Calculated properties

r2SCAN+rVV10 predicts that Cs2NaAcI6 (space group Fm-3m) has an electrons per atom (filled shells, Cs 5p) of 6.0, a band centre from the valence band top (filled shells, Cs 5p) of -7.58 eV, an electrons per atom (filled shells, Ac 6d) of 1.9, an electrons per atom (filled shells, Ac 5f) of 0.5, a band centre from the valence band top (filled shells, Ac 5f) of -1.46 eV and an electrons per atom (filled shells, I 5p) of 5.5.